| compound | case | theory | remark | segregation energy from the fifth atomic layer to the top atomic layer, with that site's H gone to the gas as ½ H2 (negative if favourable) [eV] |
|---|---|---|---|---|
| H-terminated 4H-SiC(11-20) | neutral N atom on Si's site, 1.07 nm² simulation cell | r²SCAN+rVV10 | this method missed its lab check; the dopant has lost some of that site's bonds | -2.96 |